Simulation summary

compound & symmetry & system & theory & remark & result \\
\hline
ordered CsTaTe0.5S0.5Se2 & P1 & same cell size and shape as Cs2V2TeSSe4 & PET-MAD-S 1.6 (machine-learned potential) & without LO-TO splitting & highest phonon wavenumber at q = 0 (without LO–TO splitting) 395 1/cm \\
monoclinic Li$_2$AlGaI$_8$ & C2 & +1.5% uniaxial strain along [001] & r²SCAN & - & largest Li–ligand distance in the first coordination shell 2.797 Å; mean strain normal to the load axis -0.347 % \\